Calculated properties

| Formula | Symmetry | Case | Theory | Result | expt. |
|---|---|---|---|---|---|
| Zn3SSeTe | P3m1 | - | SevenNet-0 (machine-learned potential) | lowest zone-center optical phonon frequency (negative if imaginary) -99.84 cm⁻¹ | - |
| rutile SnO2 | - | +2% equibiaxial strain in (001) | PBE | cell length a 4.929 Å; length of lattice vector c 3.202 Å; mass per unit volume 6.435 g cm⁻³; average nearest-neighbor distance 2.091 Å; shortest Sn–neighbor distance in the first coordination shell 2.091 Å; maximum first-shell bond length around tin 2.140 Å | unstrained SnO2 (P42/mnm): density = 7 g/cm³ (288 to 298 K); unstrained SnO2 (rutile, P42/mnm): a = 4.736, c = 3.185 Å |